Computed values

- UFeAl in P-62m: DFT (PBEsol) density of states within about 0.2 eV of the Fermi level 1.719 states/eV per atom, spin polarisation near the Fermi level 26.50 %, largest spin moment on one atom 0.692 μB
- Pb4CdTe5 in I4/mmm, -2% biaxial strain in the (001) plane: DFT (PBEsol) volume 31.0 Å³/atom